## amorphous InGaZnO4 quenched at 270 K/ps, H atom (neighbours In at 1.72 Å (which has 4 O); nearest O at 2.83 and 2.93 Å) at interstitial H (charge -1; as H on metal; nearest metals In at 1.7 Å, Zn at 3.0 Å, Ga at 3.2 Å, Zn at 3.4 Å and Zn at 3.5 Å)
LAK on r2SCAN geometries results
remark: such values missed their lab check, which had only other elements; a learned potential made the glass; usually not the lowest form at this charge
²H quadrupolar coupling constant (C_Q): 0.064 MHz
EFG tensor asymmetry: 0.02

## dried a-SiO2 slab with a free OH coverage of 1.4 nm⁻² and strained Si exposed at the surface, surface O atom (bonded to Si, and to Al of the adsorbate; 0.9 Å below the adsorbate-free surface's top heavy atom) beside reacted AlMe2Cl (split into CH3AlCl (on O) and CH3 (on Si)), coverage 0.69 per nm²
r2SCAN on r2SCAN+rVV10 geometries results
remark: one small patch, and a learned potential made the glass; the surface is metastable, as it has a lower form; other products may be lower
O Bader charge (ground state): -1.62 e
final-state partial charge on O from Bader analysis, including the charge of the core hole: -0.89 e